formula & symmetry & method & result \\
\hline
SrEuCu$_{2}$Se$_{2}$F$_{2}$ & P4mm, No. 99 & r2SCAN meta-GGA & VB1–VB2 splitting in the spin channel of the VBM 0.00 eV; splitting between the highest spin-up and highest spin-down valence states 1.31 eV \\
KTP-type KCr(PO$_{4}$)F & - & r2SCAN+U & ⟨q$_{Bader}$⟩(K) 0.89 e; ⟨q$_{Bader}$⟩(Cr) 2.00 e; ⟨q$_{Bader}$⟩(P) 3.88 e; ⟨q$_{Bader}$⟩(O) -1.51 e; ⟨q$_{Bader}$⟩(F) -0.75 e \\